Calculations on Cu2ZnY2Se5 (Cm) with r2SCAN meta-GGA yield an Y-site bond length averaged over the 4 nearest neighbours of 2.757 Å.